Computed values

the loss of one H atom from adsorbed CH<sub>3</sub>COH to the Pt(111) surface, leaving CH<sub>3</sub>CO* and H* was studied in harmonic transition-state theory on rev-vdW-DF2 (remark: this method missed its lab check on barriers), where its base-10 logarithm of the forward reaction rate constant in s⁻¹ at 200 °C equals 11.7, its base-10 logarithm of the forward reaction rate constant in s⁻¹ at 300 °C equals 11.9, its base-10 logarithm of the forward reaction rate constant in s⁻¹ at 400 °C equals 12.1 and its base-10 logarithm of the per-site reverse rate constant in s⁻¹ at 300 °C and unit coverages equals 10.0. Within harmonic transition-state theory on rev-vdW-DF2, the reaction PF3* → PF2* + F* on Co/Si-terminated CoSi2(110) (remark: this method missed its lab check on barriers) is found to have a base-10 logarithm of the forward reaction rate constant in s⁻¹ at 200 °C of 3.6, a base-10 logarithm of the forward reaction rate constant in s⁻¹ at 300 °C of 5.1, a base-10 logarithm of the forward reaction rate constant in s⁻¹ at 400 °C of 6.3, a base-10 logarithm of the per-site reverse rate constant in s⁻¹ at 300 °C and unit coverages of 5.2 and a base-10 logarithm of the reactive sticking coefficient at 300 °C of -0.1. Within harmonic transition-state theory on rev-vdW-DF2, the reaction Mo(acac)* + H* → Mo* + Hacac* on Mo(111) (Hacac: acetylacetone (enol), acac: acetylacetonate) (remark: this method missed its lab check on barriers; the saddle is only one stage's, and another may be higher; DFT didn't follow the whole path) is found to have a log₁₀(k<sub>1</sub>/s⁻¹), forward step, per site with θ = 1 for each adsorbed reactant, T = 200 °C of -9.1, a log₁₀(k<sub>1</sub>/s⁻¹), forward step, per site with θ = 1 for each adsorbed reactant, T = 300 °C of -5.1, a log₁₀(k<sub>1</sub>/s⁻¹), forward step, per site with θ = 1 for each adsorbed reactant, T = 400 °C of -2.3 and a base-10 logarithm of the per-site reverse rate constant in s⁻¹ at 300 °C and unit coverages of 4.8. Within harmonic transition-state theory on RPBE//rev-vdW-DF2, the reaction Al(CH3)3* → Al(CH3)2* + CH3* on Al-terminated Al3Ti(110) precovered with 15.0 F per nm² (1.4 nm² cell) (remark: the surface itself rearranges; the layer has a lower arrangement that the search missed; the saddle has no imaginary mode on a rigid slab; may include a further rebuilding of the surface; the saddle is mainly another motion than the bond's breaking) is found to have a base-10 logarithm of the forward reaction rate constant in s⁻¹ at 200 °C of 0.6, a base-10 logarithm of the forward reaction rate constant in s⁻¹ at 300 °C of 2.5 and a base-10 logarithm of the forward reaction rate constant in s⁻¹ at 400 °C of 3.8. the reaction Ir(MeCp)(chd)* → Ir(cyclo[CH2CHCHCHCHCH])(MeCp)* + H* on Ir(211) precovered with 1.6 (MeCp) per nm² (1.82 nm² cell, chd: 1,3-cyclohexadiene) was studied in harmonic transition-state theory on optB88-vdW//rev-vdW-DF2 (remark: the same calculation in rev-vdW-DF2 missed its lab check on clean surfaces' barriers; an adsorbate's ring lies on the surface, and has nearly left its metal; may be too fast, as any rise to the separated fragments isn't counted), where its base-10 logarithm of the forward reaction rate constant in s⁻¹ at 200 °C equals 2.7, its base-10 logarithm of the forward reaction rate constant in s⁻¹ at 300 °C equals 4.4 and its base-10 logarithm of the forward reaction rate constant in s⁻¹ at 400 °C equals 5.7. Within harmonic transition-state theory on RPBE//rev-vdW-DF2, transfer of the cyclic CH<sub>2</sub>CHCHCHCHCH ligand from adsorbed Ru(cyclo[CH<sub>2</sub>CHCHCHCHCH])(C<sub>6</sub>H<sub>6</sub>) to the Ru(10-15) surface, giving Ru(C<sub>6</sub>H<sub>6</sub>)* and cyclo[CH<sub>2</sub>CHCHCHCHCH]* (remark: an adsorbate's ring lies on the surface, and has nearly left its metal) is found to have a base-10 logarithm of the forward reaction rate constant in s⁻¹ at 200 °C of 10.1, a base-10 logarithm of the forward reaction rate constant in s⁻¹ at 300 °C of 10.7 and a base-10 logarithm of the forward reaction rate constant in s⁻¹ at 400 °C of 11.1. Within harmonic transition-state theory on RPBE//rev-vdW-DF2, the reaction SiH2Cl2* → SiHCl2* + H* on Si-terminated tetragonal WSi2(112) precovered with 14.5 Si per nm² (1.24 nm² cell) (remark: the surface itself rearranges; the layer rearranges into a lower form than its reference; an adsorbed state may be short-lived; the search may have missed a lower arrangement of the layer) is found to have a base-10 logarithm of the forward reaction rate constant in s⁻¹ at 200 °C of 6.9, a base-10 logarithm of the forward reaction rate constant in s⁻¹ at 300 °C of 7.7 and a base-10 logarithm of the forward reaction rate constant in s⁻¹ at 400 °C of 8.3. Within harmonic transition-state theory on optB88-vdW//rev-vdW-DF2, the bond-breaking step that turns adsorbed CH<sub>2</sub>NC into adsorbed CHNC plus hydrogen adatom on Al/Ru-terminated RuAl(110) (remark: the same calculation in rev-vdW-DF2 missed its lab check on barriers; the barrier may be far too high, as the path may not begin at the reactant's lowest pose) is found to have a base-10 logarithm of the forward reaction rate constant in s⁻¹ at 200 °C of 7.1, a base-10 logarithm of the forward reaction rate constant in s⁻¹ at 300 °C of 8.0, a base-10 logarithm of the forward reaction rate constant in s⁻¹ at 400 °C of 8.6 and a base-10 logarithm of the per-site reverse rate constant in s⁻¹ at 300 °C and unit coverages of 7.2. Within harmonic transition-state theory on rev-vdW-DF2, transfer of H from adsorbed Rh(Me-amd)(CO)<sub>2</sub> to the surface, giving Rh(CH<sub>3</sub>NC(CH<sub>3</sub>)NCH<sub>2</sub>)(CO)<sub>2</sub>* and H*, on Rh(111) carrying 10.2 O per nm² (1.57 nm² cell, Me-amd: N,N'-dimethylacetamidinate) (remark: this method missed its lab check on clean surfaces' barriers; may be too fast, as any rise to the separated fragments isn't counted) is found to have a base-10 logarithm of the forward reaction rate constant in s⁻¹ at 200 °C of 7.5, a base-10 logarithm of the forward reaction rate constant in s⁻¹ at 300 °C of 8.7 and a base-10 logarithm of the forward reaction rate constant in s⁻¹ at 400 °C of 9.6. the reaction Si2H6* → 2 SiH3* on Si-terminated PtSi(011) (axes b < a < c) precovered with 5.1 F per nm² (cell cross-section 1.58 nm^2) was studied in harmonic transition-state theory on RPBE//rev-vdW-DF2 (remark: it may split as it lands; only an estimate, as no saddle converged; the reactant is unbound in this method, so this means little), where its base-10 logarithm of the forward reaction rate constant in s⁻¹ at 200 °C equals -11.8, its base-10 logarithm of the forward reaction rate constant in s⁻¹ at 300 °C equals -7.6 and its base-10 logarithm of the forward reaction rate constant in s⁻¹ at 400 °C equals -4.5. Within harmonic transition-state theory on RPBE//rev-vdW-DF2, the H-elimination step BH<sub>2</sub>N(C(CH<sub>3</sub>)(NCH<sub>3</sub>))(CH<sub>3</sub>)(ad) → BHN(C(CH<sub>3</sub>)(NCH<sub>3</sub>))(CH<sub>3</sub>)(ad) + H(ad) on Co(0001) (remark: a lower, chelated state may have been missed) is found to have a base-10 logarithm of the forward reaction rate constant in s⁻¹ at 200 °C of 7.4, a base-10 logarithm of the forward reaction rate constant in s⁻¹ at 300 °C of 8.4 and a base-10 logarithm of the forward reaction rate constant in s⁻¹ at 400 °C of 9.1. the surface reaction SiH<sub>3</sub>CH<sub>3</sub>* → SiH<sub>2</sub>CH<sub>3</sub>* + H* over MnP-structured RhSi(011), Si-terminated, axes b < a < c, with a preadsorbed Rh density of 20.2 per nm² (cell cross-section 1.58 nm^2) was studied in harmonic transition-state theory on r²SCAN+rVV10//rev-vdW-DF2 (remark: the same calculation in rev-vdW-DF2 missed its lab check on clean surfaces' barriers; it may split as it lands; the saddle has no imaginary mode on a rigid slab; the saddle is mainly another motion than the bond's breaking; further bonds break past the saddle), where its base-10 logarithm of the forward reaction rate constant in s⁻¹ at 200 °C equals 12.5, its base-10 logarithm of the forward reaction rate constant in s⁻¹ at 300 °C equals 12.4 and its base-10 logarithm of the forward reaction rate constant in s⁻¹ at 400 °C equals 12.4. the reaction Cu(P(CH3)3)(acac)* → Cu(acac)* + P(CH3)3* on Al/Cu-terminated θ-CuAl2(101) (acac: acetylacetonate) was studied in harmonic transition-state theory on rev-vdW-DF2 (remark: this method missed its lab check on barriers), where its base-10 logarithm of the forward reaction rate constant in s⁻¹ at 200 °C equals 10.1, its base-10 logarithm of the forward reaction rate constant in s⁻¹ at 300 °C equals 10.5, its base-10 logarithm of the forward reaction rate constant in s⁻¹ at 400 °C equals 10.9, its base-10 logarithm of the per-site reverse rate constant in s⁻¹ at 300 °C and unit coverages equals 5.2 and its base-10 logarithm of the reactive sticking coefficient at 300 °C equals 0.0. Within harmonic transition-state theory on RPBE//rev-vdW-DF2, the reaction Ta(cyclo[CCHCHCHCH])(CO)4* → Ta(CO)4* + cyclo[CCHCHCHCH]* on N-terminated ε-TaN(10-11) (remark: an adsorbate's ring lies on the surface, and has nearly left its metal) is found to have a base-10 logarithm of the forward reaction rate constant in s⁻¹ at 200 °C of 7.2, a base-10 logarithm of the forward reaction rate constant in s⁻¹ at 300 °C of 8.1 and a base-10 logarithm of the forward reaction rate constant in s⁻¹ at 400 °C of 8.8. Within harmonic transition-state theory on RPBE//rev-vdW-DF2, MoF<sub>6</sub>* → MoF<sub>5</sub>* + F* on the Si-terminated Mo<sub>5</sub>Si<sub>3</sub>(110) surface (remark: the saddle is mainly another motion than the bond's breaking; further bonds break past the saddle) is found to have a base-10 logarithm of the forward reaction rate constant in s⁻¹ at 200 °C of 6.3, a base-10 logarithm of the forward reaction rate constant in s⁻¹ at 300 °C of 7.4, a base-10 logarithm of the forward reaction rate constant in s⁻¹ at 400 °C of 8.2, a base-10 logarithm of the per-site reverse rate constant in s⁻¹ at 300 °C and unit coverages of 1.4 and a base-10 logarithm of the reactive sticking coefficient at 300 °C of -1.4. Within harmonic transition-state theory on r²SCAN+rVV10//rev-vdW-DF2, the reaction Al(CH3)3* + NiCl2* → Al(CH3)3Cl* + NiCl* on Al-terminated NiAl(100) (remark: the same calculation in rev-vdW-DF2 missed its lab check on barriers; only an estimate, as no saddle converged; further bonds break past the saddle) is found to have a log₁₀(k<sub>1</sub>/s⁻¹), forward step, per site with θ = 1 for each adsorbed reactant, T = 200 °C of 10.0, a log₁₀(k<sub>1</sub>/s⁻¹), forward step, per site with θ = 1 for each adsorbed reactant, T = 300 °C of 10.6 and a log₁₀(k<sub>1</sub>/s⁻¹), forward step, per site with θ = 1 for each adsorbed reactant, T = 400 °C of 10.9.